DFT results

According to DFT (PBEsol), Ba₂Rh₂Si₃Ge₃ (C2) (-0.75% strain applied along the [001] axis) (remark: without LO-TO splitting) has a maximum zone-center phonon frequency (no LO-TO splitting) of 350 1/cm.
According to rVV10, Ca2CdI2Br4 (C2/m) has a bulk elastic modulus of 17 GPa.
According to r2SCAN meta-GGA, CsPbGaCl₆ (P312) (remark: without LO-TO splitting) has a maximum zone-center phonon frequency (no LO-TO splitting) of 273 1/cm.
According to DFT (PBEsol), PdAu₃ (Pmm2) has a free-carrier plasma energy averaged over all directions of 6.740 eV and a ρ × λ (directional average) of 10.03 10⁻¹⁶ Ω m².